Computed values

1. LiFe3O6 (space group R3): PBE+U net magnetization 0.30 μB per atom
2. Rb3BiSe3 (space group P213): r²SCAN+rVV10 net magnetization 0.00 μB per atom
3. Mg2U2N5 (space group Cmmm): DFT (PBE) net magnetization 0.11 μB per atom
4. Ba2InOsO6 (space group Fm-3m): r2SCAN meta-GGA net magnetization 0.00 μB per atom
5. Ca3MnAgBi3 (space group Cc): r²SCAN+rVV10 net magnetization 0.00 μB per atom
6. RaCa5Bi4 (space group P-3m1): r²SCAN+rVV10 net magnetization 0.00 μB per atom
7. LiCuO2 (space group Fd-3m): r2SCAN meta-GGA net magnetization 0.50 μB per atom
8. MnF2 (space group P42/nmc): r²SCAN+U net magnetization 0.00 μB per atom
9. MnB3 (space group P-6m2): r2SCAN meta-GGA net magnetization 0.00 μB per atom
10. pyrite-type RhS2: DFT (PBE) net magnetization 0.00 μB per atom
11. BaAc2SeF6 (space group P-3m1): r²SCANh net magnetization 0.00 μB per atom
12. YFe3CoB4 (space group P21/m): r2SCAN meta-GGA net magnetization 0.28 μB per atom
13. YNiAs (space group P63/mmc): r2SCAN meta-GGA net magnetization 0.00 μB per atom
14. Rb2Pd3Se4 (space group Fmmm): DFT (PBE) net magnetization 0.00 μB per atom
15. Y2ThS4 (space group P4/mmm): r2SCAN meta-GGA net magnetization 0.00 μB per atom
16. YAlF6 (space group P4122): PBE0 net magnetization 0.00 μB per atom
17. Gd2O2Se (space group P-3m1): DFT (PBE) net magnetization 0.00 μB per atom
18. Nb6InSn (space group F4132): DFT (PBE) net magnetization 0.00 μB per atom
19. K2TlYO4 (space group P2/m): r2SCAN meta-GGA net magnetization 0.00 μB per atom
20. TiOsGa (space group P63/mmc): DFT (PBE) net magnetization 0.00 μB per atom
21. Sr3Mn2As2F4 (space group R-3m): r2SCAN meta-GGA net magnetization 0.00 μB per atom
22. CaBe2N2 (space group I4/mcm): HSEsol net magnetization 0.00 μB per atom
23. Hf3InH (space group Pm-3m): DFT (PBE) net magnetization 0.00 μB per atom
24. Cr3TeIBr6 (space group P3m1): r²SCAN+rVV10 net magnetization 0.82 μB per atom
25. KSc2F7 (space group Cmmm): r2SCAN meta-GGA net magnetization 0.00 μB per atom
26. InHfTaO6 (space group P42nm): DFT (PBE) net magnetization 0.00 μB per atom
27. double perovskite Ca2CoTeO6: r²SCAN+rVV10 net magnetization 0.00 μB per atom
28. La2NH3 (space group R3m): r2SCAN meta-GGA net magnetization 0.00 μB per atom
29. Cs2InBi (space group Ibca): r2SCAN meta-GGA net magnetization 0.00 μB per atom
30. Ba3AlP3 (space group Cmce): r²SCAN+rVV10 net magnetization 0.00 μB per atom
31. W2SeS3 (space group P-6m2): r²SCAN+D4 net magnetization 0.00 μB per atom
32. MoTe2 (space group P31m): r²SCAN+D4 net magnetization 0.00 μB per atom